First-principles data

SnGe2SiO8 (C2/m, #12) was studied in MS-PBEl, where its theoretical Eg^dir equals 2.449 eV.
Within r²SCAN, Bi4Pb2CdBe (I-4, #82) is found to have an atomic volume of 36 Å3/atom.
ordered Sc0.5In0.5N (P-4m2, #115) (uniaxial strain ∥ [001]: +1.5%) was studied in r²SCAN, where its average transverse strain equals -0.578 %.
B2NP (Pmc21, #26) ((001) in-plane biaxial strain of +1.2%) was studied in rSCAN, where its total energy per atom referenced to zero strain equals 4.635 meV/atom and its mean in-plane stress σ∥ (positive = tensile) equals 7.334 GPa.
Within HSE06+D3, SeAs2O6F2 (P-3, #147) is found to have a theoretical Eg of 3.9 eV.
HgAg2GeS2TeSe (P1, #1) was studied in HSE06 (remark: doubtful), where its directionally averaged hole effective mass (harmonic mean) equals 0.703 m_0.
Within PBEsol, AuRb2CsF4 (Imm2, #44) (remark: without LO-TO splitting) is found to have a highest phonon wavenumber at q = 0 (without LO–TO splitting) of 325 cm⁻¹.
Within HSE06, CsMg2Cd2Bi3 (P4mm) is found to have a theoretical Eg^dir of 0.483 eV.
Within HISS, Sb2Se2Te (R3m) is found to have a theoretical Eg^dir of 0.684 eV.
Within r²SCAN, GaAlY6N2 (Fm-3m, #225) (sheared by +6.75% between the [110] and [001] axes) is found to have an average DOS within approximately ±0.2 eV of the Fermi level of 0.383 states/eV per atom, a total energy per atom referenced to zero strain of 20.84 meV/atom and a τ_shear of 4.581 GPa.
Within r²SCAN, Ba2IrCu (R3m) (-1.5% biaxial strain in the (0001) plane) is found to have a lattice parameter along the a axis of 4.323 angstrom, a c-axis length of 25.58 angstrom, a volumetric mass density of 6.382 g/cm³, an avg. NN distance rNN of 2.864 angstrom, a d_min(Cu–first shell) of 2.496 angstrom and a longest Cu–X distance (X = first-shell neighbor) of 2.496 angstrom.
Within r2SCAN+D3(BJ), AlTe (R-3m, #166) is found to have a lattice parameter along the a axis of 4.093 angstrom, a c-axis length of 25.92 angstrom, a volumetric mass density of 4.095 g/cm³ and an avg. NN distance rNN of 2.609 angstrom.
Within G0W0+BSE, cubic MgO2 ((001) in-plane biaxial strain of -1%) is found to have a lowest direct exciton binding energy of 3.352 eV, an excitation energy of the lowest-lying bright excitonic state of 7.741 eV and a n(589 nm) with excitonic effects of 1.637.
ordered Sr0.5Ca0.5I2 (P2/m, #10) ((100) in-plane biaxial strain of +2%) was studied in rev-vdW-DF2, where its atomic volume equals 44 Å3/atom.
Mo8W (I4/mmm, #139) ((100) in-plane biaxial strain of +1.2%) was studied in r²SCAN, where its atomic volume equals 16 Å3/atom.
Within WC, Sr4As2ClBr (P2/m, #10) ((100) in-plane biaxial strain of +2%) is found to have a theoretical Eg^dir of 1.235 eV.